First-principles data

| compound | space group | system | functional | result |
|---|---|---|---|---|
| Cs3MnO3 | P21/c | temperature: 300 | Boltzmann equation in PET-OMat, on a structure that the potential relaxed and DFT didn't | average fractional linewidth Γ/ω at T = 300 K from the phonon BTE with an ML potential 9.05 % |
| SrPb4Se5 | I4/m | temperature: 300 | Boltzmann equation in PET-MAD, on a structure that the potential relaxed and DFT didn't | average fractional linewidth Γ/ω at T = 300 K from the phonon BTE with an ML potential 10.60 % |
| Cd1 Cs2 Hg2 Si1 Te6 | #15 | temperature: 300 | Boltzmann equation in PET-MAD, on a structure that the potential relaxed and DFT didn't | average fractional linewidth Γ/ω at T = 300 K from the phonon BTE with an ML potential 10.04 % |
| Au1 In1 Te4 Zn2 | #82 | temperature: 300 | Boltzmann equation in PET-MAD, on a structure that the potential relaxed and DFT didn't | average fractional linewidth Γ/ω at T = 300 K from the phonon BTE with an ML potential 17.40 % |
| Ir1 Li1 Se2 | #166 | temperature: 300 | Boltzmann equation in PET-MAD, on a structure that the potential relaxed and DFT didn't | average fractional linewidth Γ/ω at T = 300 K from the phonon BTE with an ML potential 17.77 % |
| O6 Pt2 V1 | #136 | temperature: 300 | Boltzmann equation in PET-OMat, on a structure that the potential relaxed and DFT didn't | average fractional linewidth Γ/ω at T = 300 K from the phonon BTE with an ML potential 0.63 %; ratio of coherences' conductivity κ_C to total lattice thermal conductivity at 300 K (Boltzmann equation, machine-learned force field) 0.74 %; 4-phonon scattering normalised by total scattering for heat-transporting modes at 300 K (phonon Boltzmann equation, MLFF) 10.4 %; κ-weighted median phonon MFP (MLIP, BTE, 300 K) 96.3 nm |
| K16 Na2 Ni9 O18 | #139 | temperature: 300 | Boltzmann equation in PET-OMat, on a structure that the potential relaxed and DFT didn't | average fractional linewidth Γ/ω at T = 300 K from the phonon BTE with an ML potential 12.80 % |
| Bi1 Ge1 Mn1 O5 | #55 | temperature: 300 | Boltzmann equation in PET-OMat, on a structure that the potential relaxed and DFT didn't | average fractional linewidth Γ/ω at T = 300 K from the phonon BTE with an ML potential 11.46 % |
| Cs2CrO4 | Pnma | temperature: 300 | Boltzmann equation in PET-MAD, on a structure that the potential relaxed and DFT didn't | average fractional linewidth Γ/ω at T = 300 K from the phonon BTE with an ML potential 13.10 % |
| NaLiBrCl | R3m | temperature: 300 | Boltzmann equation in PET-MAD, on a structure that the potential relaxed and DFT didn't | average fractional linewidth Γ/ω at T = 300 K from the phonon BTE with an ML potential 18.85 % |
| Bi1 La3 O7 | #63 | temperature: 300 | Boltzmann equation in PET-MAD, on a structure that the potential relaxed and DFT didn't | average fractional linewidth Γ/ω at T = 300 K from the phonon BTE with an ML potential 17.40 % |
| F2 Ni2 O3 Se1 | #62 | temperature: 300 | Boltzmann equation in PET-OMat, on a structure that the potential relaxed and DFT didn't | average fractional linewidth Γ/ω at T = 300 K from the phonon BTE with an ML potential 1.82 %; ratio of coherences' conductivity κ_C to total lattice thermal conductivity at 300 K (Boltzmann equation, machine-learned force field) 7.91 %; 4-phonon scattering normalised by total scattering for heat-transporting modes at 300 K (phonon Boltzmann equation, MLFF) 4.3 %; κ-weighted median phonon MFP (MLIP, BTE, 300 K) 31.2 nm |
| CsCuF3 | I4/mcm | temperature: 300 | Boltzmann equation in PET-OMat, on a structure that the potential relaxed and DFT didn't | average fractional linewidth Γ/ω at T = 300 K from the phonon BTE with an ML potential 5.08 %; ratio of coherences' conductivity κ_C to total lattice thermal conductivity at 300 K (Boltzmann equation, machine-learned force field) 10.98 %; 4-phonon scattering normalised by total scattering for heat-transporting modes at 300 K (phonon Boltzmann equation, MLFF) 18.5 %; κ-weighted median phonon MFP (MLIP, BTE, 300 K) 3.2 nm |
| Bi1 Cs2 Cu1 Te3 | #19 | temperature: 300 | Boltzmann equation in PET-MAD, on a structure that the potential relaxed and DFT didn't | average fractional linewidth Γ/ω at T = 300 K from the phonon BTE with an ML potential 17.75 % |
| O3 Tl2 V1 | #6 | temperature: 300 | Boltzmann equation in PET-OMat, on a structure that the potential relaxed and DFT didn't | average fractional linewidth Γ/ω at T = 300 K from the phonon BTE with an ML potential 7.80 %; ratio of coherences' conductivity κ_C to total lattice thermal conductivity at 300 K (Boltzmann equation, machine-learned force field) 26.65 %; 4-phonon scattering normalised by total scattering for heat-transporting modes at 300 K (phonon Boltzmann equation, MLFF) 16.8 %; κ-weighted median phonon MFP (MLIP, BTE, 300 K) 6.7 nm |
| F8 H2 Mn3 | #12 | temperature: 300 | Boltzmann equation in PET-OMat, on a structure that the potential relaxed and DFT didn't | average fractional linewidth Γ/ω at T = 300 K from the phonon BTE with an ML potential 7.07 %; ratio of coherences' conductivity κ_C to total lattice thermal conductivity at 300 K (Boltzmann equation, machine-learned force field) 23.47 %; 4-phonon scattering normalised by total scattering for heat-transporting modes at 300 K (phonon Boltzmann equation, MLFF) 28.1 %; κ-weighted median phonon MFP (MLIP, BTE, 300 K) 6.1 nm |
| Cd1 In6 K6 Tl6 | #166 | temperature: 300 | Boltzmann equation in PET-MAD, on a structure that the potential relaxed and DFT didn't | average fractional linewidth Γ/ω at T = 300 K from the phonon BTE with an ML potential 9.94 % |
| Cs2 Na1 O9 P3 | #146 | temperature: 300 | Boltzmann equation in PET-MAD, on a structure that the potential relaxed and DFT didn't | average fractional linewidth Γ/ω at T = 300 K from the phonon BTE with an ML potential 11.40 % |
| Pd3 Se4 Tl2 | #69 | temperature: 300 | Boltzmann equation in PET-MAD, on a structure that the potential relaxed and DFT didn't | average fractional linewidth Γ/ω at T = 300 K from the phonon BTE with an ML potential 9.20 % |
| Cu1 O1 Tl1 | #119 | temperature: 300 | Boltzmann equation in PET-MAD, on a structure that the potential relaxed and DFT didn't | average fractional linewidth Γ/ω at T = 300 K from the phonon BTE with an ML potential 12.57 % |
| hafnium(II) oxide | #189 | temperature: 300 | Boltzmann equation in PET-MAD, on a structure that the potential relaxed and DFT didn't | average fractional linewidth Γ/ω at T = 300 K from the phonon BTE with an ML potential 0.38 %; ratio of coherences' conductivity κ_C to total lattice thermal conductivity at 300 K (Boltzmann equation, machine-learned force field) 0.58 %; 4-phonon scattering normalised by total scattering for heat-transporting modes at 300 K (phonon Boltzmann equation, MLFF) 18.4 %; κ-weighted median phonon MFP (MLIP, BTE, 300 K) 88.3 nm |
| lithium trivanadate | #11 | temperature: 300 | Boltzmann equation in PET-MAD, on a structure that the potential relaxed and DFT didn't | average fractional linewidth Γ/ω at T = 300 K from the phonon BTE with an ML potential 23.07 % |
| caesium metavanadate | #57 | temperature: 300 | Boltzmann equation in PET-MAD, on a structure that the potential relaxed and DFT didn't | average fractional linewidth Γ/ω at T = 300 K from the phonon BTE with an ML potential 10.82 % |
| Ag3 As3 Cd3 Cu6 S13 Sn1 | #146 | temperature: 300 | Boltzmann equation in PET-MAD, on a structure that the potential relaxed and DFT didn't | average fractional linewidth Γ/ω at T = 300 K from the phonon BTE with an ML potential 13.86 % |
| Cu1 Se2 Tl1 Zn1 | #119 | temperature: 300 | Boltzmann equation in PET-MAD, on a structure that the potential relaxed and DFT didn't | average fractional linewidth Γ/ω at T = 300 K from the phonon BTE with an ML potential 24.52 % |
| Au1 Cs1 In2 Te4 | #15 | temperature: 300 | Boltzmann equation in PET-MAD, on a structure that the potential relaxed and DFT didn't | average fractional linewidth Γ/ω at T = 300 K from the phonon BTE with an ML potential 16.76 % |
| CsAg3Hg2SnAs4Se12 | C2 | temperature: 300 | Boltzmann equation in PET-MAD, on a structure that the potential relaxed and DFT didn't | average fractional linewidth Γ/ω at T = 300 K from the phonon BTE with an ML potential 8.80 % |
| Ag2Ni2Mn3FePd2(PO4)6 | C2 | temperature: 300 | Boltzmann equation in PET-OMat, on a structure that the potential relaxed and DFT didn't | average fractional linewidth Γ/ω at T = 300 K from the phonon BTE with an ML potential 3.70 %; ratio of coherences' conductivity κ_C to total lattice thermal conductivity at 300 K (Boltzmann equation, machine-learned force field) 46.71 %; 4-phonon scattering normalised by total scattering for heat-transporting modes at 300 K (phonon Boltzmann equation, MLFF) 9.5 %; κ-weighted median phonon MFP (MLIP, BTE, 300 K) 3.5 nm |
| tungsten silicide | #70 | temperature: 300 | Boltzmann equation in PET-MAD, on a structure that the potential relaxed and DFT didn't | average fractional linewidth Γ/ω at T = 300 K from the phonon BTE with an ML potential 0.55 %; ratio of coherences' conductivity κ_C to total lattice thermal conductivity at 300 K (Boltzmann equation, machine-learned force field) 3.05 %; 4-phonon scattering normalised by total scattering for heat-transporting modes at 300 K (phonon Boltzmann equation, MLFF) 1.9 %; κ-weighted median phonon MFP (MLIP, BTE, 300 K) 55.2 nm |
| gadolinium digermanate | #227 | temperature: 300 | Boltzmann equation in PET-OMat, on a structure that the potential relaxed and DFT didn't | average fractional linewidth Γ/ω at T = 300 K from the phonon BTE with an ML potential 2.83 %; ratio of coherences' conductivity κ_C to total lattice thermal conductivity at 300 K (Boltzmann equation, machine-learned force field) 14.96 %; 4-phonon scattering normalised by total scattering for heat-transporting modes at 300 K (phonon Boltzmann equation, MLFF) 11.9 %; κ-weighted median phonon MFP (MLIP, BTE, 300 K) 27.3 nm |
| zinc-blende indium(III) antimonide | #216 | temperature: 300 | Boltzmann equation in PET-MAD, on a structure that the potential relaxed and DFT didn't | average fractional linewidth Γ/ω at T = 300 K from the phonon BTE with an ML potential 0.98 %; ratio of coherences' conductivity κ_C to total lattice thermal conductivity at 300 K (Boltzmann equation, machine-learned force field) 1.12 %; 4-phonon scattering normalised by total scattering for heat-transporting modes at 300 K (phonon Boltzmann equation, MLFF) 20.8 %; κ-weighted median phonon MFP (MLIP, BTE, 300 K) 292.7 nm |
| Ba3 S6 Se2 V2 | #220 | temperature: 300 | Boltzmann equation in PET-MAD, on a structure that the potential relaxed and DFT didn't | average fractional linewidth Γ/ω at T = 300 K from the phonon BTE with an ML potential 16.59 % |